## α-cristobalite SiO2(101) with 4.9 single silanols per nm², band of the O-H stretch of OH bonded to Si (one mode per cell) at the reacting site before the step Hf-O-H* + ZrCl4 → Hf-O-ZrCl3* + HCl (earlier: HfCl4 binds at O-H and loses Cl as HCl, then H2O replaces the grafted group's Cl with OH, releasing HCl (three times)), 1.6 nm² cell
rev-vdW-DF2 results
remark: such values missed their lab check in r2SCAN+rVV10
harmonic frequency: 3654 cm⁻¹